Simulation summary

* wurtzite AlN with Ca on 16.7% of the cation sites and Si on 16.7% of the cation sites, (0001) film at 0% biaxial strain, one quasi-random Al32Ca8Si8N48 cell, uniform polarization reversal through the layered hexagonal structure: r2SCAN+rVV10 mean anion displacement relative to the cations 1.180 Å, average dynamical charge per anion along the switching path -3.00 e
* w-ZnS:Cd with Cd at 8.33% of cation sites, unstressed, one Zn44Cd4S48 SQS, uniform polarity inversion across the flat-layer hexagonal state: r2SCAN+rVV10 mean anion displacement relative to the cations 1.576 Å, average dynamical charge per anion along the switching path -1.98 e
* polar o-Hf0.5Zr0.5O2 with 12.5% of the cations replaced by Ga and 3.12% of the O sites left vacant as compensation, (001)-oriented film at -2% epitaxial strain, biaxial, one Hf14Zr14Ga4O62 special quasirandom structure, uniform switching through the t-phase: r2SCAN+rVV10 (remark: the tetragonal structure is distorted) mean anion displacement relative to the cations 0.477 Å, average dynamical charge per anion along the switching path -2.01 e
* Mg-Zr co-doped wurtzite AlN with 16.7% Mg and 16.7% Zr on the cation sites, (0001) thin film, in-plane biaxial strain +3%, one Al32Mg8Zr8N48 quasirandom supercell, homogeneous ferroelectric switching along the path through the planar h-BN-like configuration: r2SCAN+rVV10 mean anion displacement relative to the cations 0.895 Å, average dynamical charge per anion along the switching path -3.08 e
* Sr-substituted polar orthorhombic Hf0.5Zr0.5O2 with Sr on 3.12% of cation sites, having compensating vacancies on 1.56% and uncompensated vacancies on 1.56% of its O sites, 0 GPa, one Zr16Hf15SrO62 quasirandom supercell, spatially uniform +P to −P switching, tetragonal pathway: r2SCAN+rVV10 mean anion displacement relative to the cations 0.525 Å, average dynamical charge per anion along the switching path -1.98 e
* polar orthorhombic (Pca21) ZrO2, (011) film at +3% biaxial strain, uniform polarization reversal with oxygen crossing the cation planes, through Pbcm: r2SCAN+rVV10 mean anion displacement relative to the cations 0.783 Å, average dynamical charge per anion along the switching path -2.05 e
* Zn-Sn co-doped wurtzite GaN with 12.5% Zn and 12.5% Sn on the cation sites, unstressed, one Ga36Zn6Sn6N48 SQS, uniform polarity inversion across the flat-layer hexagonal state: r2SCAN+rVV10 mean anion displacement relative to the cations 1.284 Å, average dynamical charge per anion along the switching path -2.98 e
* cation-codoped polar orthorhombic HfO2 containing Ba (3.12% of cation sites) and Ta (6.25% of cation sites), σ = 0, Hf29Ta2BaO64 SQS (one configuration), homogeneous P reversal through Pbcm, O anions traversing the metal planes: r2SCAN+rVV10 mean anion displacement relative to the cations 0.689 Å, average dynamical charge per anion along the switching path -2.04 e
* wurtzite-type Al0.75Sc0.25N containing Si at 6.25% of cation sites and charge-balancing cation vacancies at 2.08% of cation sites, (0001) thin film, in-plane biaxial strain +3%, one Al32Sc12Si3N48 quasirandom supercell, homogeneous ferroelectric switching along the path through the planar h-BN-like configuration: r2SCAN+rVV10 mean anion displacement relative to the cations 0.901 Å, average dynamical charge per anion along the switching path -3.12 e
* wurtzite ZnO with La on 8.33% of the cation sites and compensating vacancies on 4.17% of the cation sites, stress-free, one quasi-random Zn42La4O48 cell, uniform polarization reversal through the layered hexagonal structure: r2SCAN+rVV10 mean anion displacement relative to the cations 1.318 Å, average dynamical charge per anion along the switching path -2.00 e
* polar orthorhombic (Pca21) Hf0.5Zr0.5O2 with La on 6.25% of the cation sites and W on 3.12% of the cation sites, stress-free, one quasi-random Zr15Hf14La2WO64 cell, uniform polarization reversal with the polar and spacer layers swapping roles: r2SCAN+rVV10 mean anion displacement relative to the cations 0.562 Å, average dynamical charge per anion along the switching path -1.96 e
* polar orthorhombic (Pca21) ZrO2 with La on 3.12% of the cation sites and Cl on 1.56% of the anion sites, 0 GPa, one Zr31LaO63Cl quasirandom supercell, spatially uniform +P to −P switching, tetragonal pathway: r2SCAN+rVV10 mean anion displacement relative to the cations 0.585 Å, average dynamical charge per anion along the switching path -1.91 e